Q: What does r2SCAN+U+rVV10 give for rubidium chromium chloride (RbCrCl₃) (P-1, triclinic) (remark: without LO-TO splitting)?
A: The highest Γ-point phonon frequency is 328 1/cm.

Q: What does r2SCAN+rVV10 give for silver tin arsenide (AgSn₂As₃) (Cc, monoclinic) (remark: without LO-TO splitting)?
A: The highest Γ-point phonon frequency is 234 1/cm.

Q: What does r2SCAN+rVV10 give for gold zirconium fluoride (AuZrF₆) (P-1, triclinic) (remark: has imaginary modes; without LO-TO splitting)?
A: The highest Γ-point phonon frequency is 612 1/cm.

Task: estimate the r2SCAN+U result for manganese platinum oxide (MnPt₃O₆) (Cmmm, orthorhombic) (remark: without LO-TO splitting).
Answer: highest Γ-point phonon frequency 714 1/cm